With PET-OMat-S+D3(BJ) (machine-learned potential), we obtain for a Cd dopant on an Al site (Cd_Al) (site 1 of 3) in ordered In0.5Al0.5N (#156) (1 in 9) a substitution energy E_sub of 4.10 eV.
With PET-OMat-S+D3(BJ) (machine-learned potential), we obtain for a Zn dopant on an In site (Zn_In) in ordered In0.5Ga0.5S0.5Se0.5 (#160) (1 in 7) a substitution energy E_sub of 0.36 eV.